{"formula": "Sc₄FeAl₃ (110)", "sg": "No. 123", "case": "6.8 Å film", "xc": "DFT (r2SCAN)", "workfunction [eV]": 4.01}
{"formula": "La₂SbO₂ (101)", "sg": "No. 139", "case": "7.7 Å film", "xc": "DFT (r2SCAN)", "remark": "doubtful: the cells may differ in a second way, such as a distortion that only some of them made, so their differences needn't come from the stated change", "workfunction [eV]": 1.69}
{"formula": "Cr₃Si₄ (110)", "sg": "No. 139", "case": "4.3 Å film", "xc": "DFT (r2SCAN)", "workfunction [eV]": 4.51}
{"formula": "V₃Cr₄ (112̄0)", "sg": "No. 160", "case": "8.1 Å film", "xc": "DFT (r2SCAN)", "workfunction [eV]": 4.82}
{"formula": "CaNi₄Si₂ (101)", "sg": "No. 140", "case": "12.7 Å film", "xc": "DFT (r2SCAN)", "workfunction [eV]": 3.77}
{"formula": "BaEu₂NiO₅ (100)", "sg": "No. 71", "case": "5.7 Å film", "xc": "DFT (r2SCAN)", "workfunction [eV]": 3.51}
{"formula": "NiFe", "case": "(110) surface slab, about 10 Å thick ({110} on the underlying cubic axes)", "xc": "hybrid DFT (HSE06)", "workfunction [eV]": 3.83}
{"formula": "Pd₆Sb₂P (101̄0)", "sg": "No. 189", "case": "18.0 Å film", "xc": "optB88-vdW", "workfunction [eV]": 4.83}
{"formula": "PtB (112̄0)", "sg": "No. 164", "case": "9.2 Å film", "xc": "HISS+SOC", "workfunction [eV]": 5.25}
{"formula": "Sr₂Cu₃O₅ (100)", "sg": "No. 65", "case": "3.9 Å film", "xc": "r2SCAN+D3(BJ)", "workfunction [eV]": 4.26}
{"formula": "Sc₃RhNi₂Sn₃", "case": "(101̄0) surface slab, about 13 Å thick (on the ordered crystal's own axes), with Hf for the outermost Sc", "xc": "DFT-PBEsol", "workfunction [eV]": 4.23}
{"formula": "Ir₂Ni₅Ga (110)", "sg": "No. 69", "case": "4.2 Å film", "xc": "DFT (r2SCAN)", "remark": "doubtful", "workfunction [eV]": 5.07}
{"formula": "L21 ScCu₂Al (110)", "case": "8.7 Å film", "xc": "SOGGA", "workfunction [eV]": 3.87}
{"formula": "CaPtGe", "sg": "Imm2", "case": "(100) surface, 10.8 Å film", "xc": "SCAN+rVV10", "workfunction [eV]": 3.73}
{"formula": "SrLa₂Ag (110)", "sg": "No. 99", "case": "8.0 Å film", "xc": "r2SCAN+D3(BJ)-ATM+SOC", "workfunction [eV]": 2.66}
{"formula": "Pd₄Cu₃Ga₂", "case": "(101̄0) surface slab, about 7 Å thick (on the ordered crystal's own axes), with Zn for the outermost Cu", "xc": "hybrid DFT (HSE06)", "workfunction [eV]": 4.43}
{"formula": "TiNb₃C₂N₂ (100)", "sg": "No. 139", "case": "10.9 Å film", "xc": "DFT (LDA)", "workfunction [eV]": 3.88}
{"formula": "Sc₃RuPt₂", "case": "(101̄0) surface slab, about 12 Å thick ({211} on the underlying cubic axes), with Cu for the outermost Pt", "xc": "rVV10", "workfunction [eV]": 3.67}
{"formula": "CaCu₂Al (112̄0)", "sg": "No. 160", "case": "6.3 Å film", "xc": "DFT (r2SCAN)", "workfunction [eV]": 3.56}
{"formula": "LaY₂In₆ (101̄0)", "sg": "No. 191", "case": "22.1 Å film", "xc": "DFT (LDA)", "workfunction [eV]": 4.29}
{"formula": "YbFeGe (010)", "sg": "No. 12", "case": "4.1 Å film", "xc": "DFT-PBEsol", "workfunction [eV]": 3.58}
{"formula": "W3RuIr2", "sg": "P4/mmm", "case": "(101) surface, 10.7 Å film", "xc": "TM", "workfunction [eV]": 4.60}
{"formula": "Ca₃Mg₂Ag (110)", "sg": "No. 123", "case": "10.5 Å film", "xc": "hybrid DFT (HSE06)", "workfunction [eV]": 2.98}
{"formula": "AgCrTe₂ (101̄0)", "sg": "No. 166", "case": "4.5 Å film", "xc": "DFT (r2SCAN)", "workfunction [eV]": 4.92}
{"formula": "MgHf₂Ni₄Al (101̄0)", "sg": "No. 164", "case": "10.7 Å film", "xc": "DFT-PBEsol", "workfunction [eV]": 3.95}
{"formula": "Mo₃N₂ (101̄1)", "sg": "No. 166", "case": "9.8 Å film", "xc": "HSE12s", "workfunction [eV]": 4.46}
{"formula": "MnS₂", "sg": "No. 166", "case": "atomically thin sheet, 1 layer", "xc": "vdW-DF2", "workfunction [eV]": 6.16}
{"formula": "CaAg₃In (100)", "sg": "No. 107", "case": "4.1 Å film", "xc": "r2SCAN+SOC", "workfunction [eV]": 3.50}
{"formula": "SrAuIn (010)", "sg": "No. 62", "case": "7.1 Å film", "xc": "DFT (r2SCAN)", "workfunction [eV]": 3.22}
{"formula": "Fe₄Pd₃Ni (010)", "sg": "No. 12", "case": "5.4 Å film", "xc": "hybrid DFT (HSE06)", "workfunction [eV]": 4.12}
{"formula": "ZrTe2", "sg": "R-3m", "case": "sheet, 2 layers", "xc": "HSE06+D3(BJ)", "workfunction [eV]": 4.94}
{"formula": "RhAu₈ (001)", "sg": "No. 139", "case": "8.1 Å film", "xc": "N12", "workfunction [eV]": 4.92}